DFT results

TiSi₄TaC₆ [P3m1] | r²SCAN | a 3.160 Å | c-axis lattice parameter 15.88 Å | crystallographic density D_x 4.999 g/cm^3 | mean nearest-neighbor separation 1.919 Å | d_min(C–first shell) 1.860 Å | largest C–ligand distance in the first coordination shell 2.150 Å
ordered PbSi₀.₅Ge₁.₅ [P3m1] | r²SCAN | a 4.280 Å | c-axis lattice parameter 10.64 Å | crystallographic density D_x 6.496 g/cm^3 | mean nearest-neighbor separation 2.589 Å | mean Ge–neighbor distance (4 nearest neighbors) 2.619 Å
Sn₂Sb₂STe₄ [P3̄m1] | r2SCAN+rVV10 | a 4.287 Å | c-axis lattice parameter 17.30 Å | crystallographic density D_x 6.172 g/cm^3 | mean nearest-neighbor separation 2.999 Å
B₄N₂PAs [R3m], uniaxial strain ε = -1.5% along [0001] | HSE06 | a 2.961 Å | c-axis lattice parameter 28.52 Å | crystallographic density D_x 4.075 g/cm^3 | mean nearest-neighbor separation 1.696 Å | d_min(As–first shell) 1.894 Å | largest As–ligand distance in the first coordination shell 2.026 Å
CdI2-type SiS₂, at 3 GPa | r2SCAN+D3(BJ) | a 3.245 Å | c-axis lattice parameter 5.546 Å | crystallographic density D_x 3.027 g/cm^3 | mean nearest-neighbor separation 2.285 Å | d_min(Si–first shell) 2.285 Å | largest Si–ligand distance in the first coordination shell 2.285 Å [measured: SiS2 (orthorhombic, Ibam) at ambient pressure: density = 2.02 g/cm³]
ZnSeF [C2], biaxially strained by +1.6% in the (001) plane | HSE06 | a 8.629 Å | unit cell dimension b 6.663 Å | c-axis lattice parameter 6.069 Å | crystallographic density D_x 3.861 g/cm^3 | mean nearest-neighbor separation 2.083 Å | d_min(F–first shell) 1.928 Å
MgHfRuRh [F4̄3m] | r²SCAN | a 6.324 Å | crystallographic density D_x 10.69 g/cm^3 | mean nearest-neighbor separation 2.738 Å
In₂Al₅As₇ [I4̄m2] | r²SCAN | a 4.097 Å | c-axis lattice parameter 40.61 Å | crystallographic density D_x 4.330 g/cm^3 | mean nearest-neighbor separation 2.489 Å
ordered Cd₀.₆Hg₀.₄S₀.₈Te₀.₂ [Imm2], at 4 GPa | r²SCAN | a 4.218 Å | unit cell dimension b 4.226 Å | c-axis lattice parameter 28.85 Å | crystallographic density D_x 6.422 g/cm^3 | mean nearest-neighbor separation 2.533 Å | d_min(S–first shell) 2.503 Å
Mg2Cd3SSe4 [R3m], -1.5% biaxial strain in the (0001) plane | r²SCAN | a 4.181 Å | c-axis lattice parameter 52.72 Å | crystallographic density D_x 4.581 g/cm^3 | mean nearest-neighbor separation 2.568 Å | d_min(Mg–first shell) 2.510 Å | largest Mg–ligand distance in the first coordination shell 2.570 Å
B2 ScIr | PBEsol | a 3.191 Å | crystallographic density D_x 12.12 g/cm^3 | mean nearest-neighbor separation 2.764 Å | mean Sc–neighbor distance (8 nearest neighbors) 2.764 Å [measured: a = 3.205 Å (CsCl type)]
ordered Hg₀.₇₅Zn₀.₂₅Te [Pm], uniaxial strain ε = -3.6% along [100] | r²SCAN | a 7.230 Å | unit cell dimension b 4.598 Å | c-axis lattice parameter 7.970 Å | crystallographic density D_x 7.381 g/cm^3 | mean nearest-neighbor separation 2.731 Å | d_min(Te–first shell) 2.628 Å
La₂Al₂Se [C2/m] | r²SCAN | a 7.597 Å | unit cell dimension b 4.391 Å | c-axis lattice parameter 8.475 Å | crystallographic density D_x 5.056 g/cm^3 | mean nearest-neighbor separation 2.885 Å | mean Se–neighbor distance (6 nearest neighbors) 3.110 Å
Nb3Te2 [I4/mmm], +2% biaxial strain in the (001) plane | r2SCAN+D3(BJ) | a 3.562 Å | c-axis lattice parameter 18.05 Å | crystallographic density D_x 7.741 g/cm^3 | mean nearest-neighbor separation 2.905 Å | d_min(Te–first shell) 2.897 Å | largest Te–ligand distance in the first coordination shell 2.943 Å
GaAl2N3 [I-4m2] | PBEsol | a 3.127 Å | c-axis lattice parameter 13.21 Å | crystallographic density D_x 4.258 g/cm^3 | mean nearest-neighbor separation 1.903 Å | d_min(Ga–first shell) 1.945 Å | largest Ga–ligand distance in the first coordination shell 1.945 Å
HfPt₂Ga [P6₃/mmc], biaxially strained by +1.5% in the (112̄0) plane | r²SCAN | a 4.304 Å | c-axis lattice parameter 8.735 Å | crystallographic density D_x 15.36 g/cm^3 | mean nearest-neighbor separation 2.637 Å | d_min(Hf–first shell) 2.831 Å | largest Hf–ligand distance in the first coordination shell 3.338 Å